Crystal; Space group; Method; Lowest optical phonon at the zone centre (negative if imaginary) [cm⁻¹]
CsRbThBaS4; P2/m; HSE06; 43.70